At the AM05 level, Y3Al4Ge2 (space group No. 189) shows an enthalpy of formation of -0.62 eV per atom. According to r2SCAN+rVV10, RhSn2 (space group Fm-3m) has an enthalpy of formation of -0.43 eV per atom. According to optPBE-vdW, TiPtS3Se (space group P3m1) has an enthalpy of formation of -0.62 eV per atom. According to PBEsol, Ta2GaB (space group No. 194) has an enthalpy of formation of -0.52 eV per atom. According to r2SCAN, Ba2MgCdGa6 (space group C222) has an enthalpy of formation of -0.45 eV per atom. At the vdW-DF-C09 level, YNiCuZn (space group No. 160) shows an enthalpy of formation of -0.30 eV per atom. According to r2SCAN, SnPb2SiO8 (space group C2/m) has an enthalpy of formation of -1.55 eV per atom. According to r2SCAN, ordered In0.8Ga0.2As0.8Sb0.2 (space group No. 160) has an enthalpy of formation of -0.33 eV per atom. According to PBEsol, CsLiSe (space group No. 129) has an enthalpy of formation of -1.21 eV per atom. At the PBEsol+D3(BJ) level, CuAgHgSnS4 (space group I-4) shows an enthalpy of formation of -0.35 eV per atom. According to PET-OMat-S+D3(BJ) (machine-learned potential), Cs2NaInI4 (space group No. 10) has an enthalpy of formation of -1.42 eV per atom. At the r2SCAN level, SrO (space group No. 194) (P63/mmc before relaxation) shows an enthalpy of formation of -2.89 eV per atom. When SrO (NaCl type, Fm-3m) is measured, the formation enthalpy is -592 kJ/mol (298 K). According to r2SCAN+D3(BJ), ZrTe2S (space group No. 11) has an enthalpy of formation of -1.03 eV per atom. According to r2SCAN, In3Al2NAs4 (space group No. 160) has an enthalpy of formation of -0.30 eV per atom. According to r2SCAN+SOC, V3P (space group Pm-3n) has an enthalpy of formation of -0.72 eV per atom. According to r2SCAN, NbCdI4 (space group No. 12) (remark: doubtful: it includes the strain energy of another functional's geometry) has an enthalpy of formation of -0.58 eV per atom.